Computed values

InSbS4 (space group #12) | r2SCAN meta-GGA | lowest zone-center optical phonon frequency (negative if imaginary) 72.04 1/cm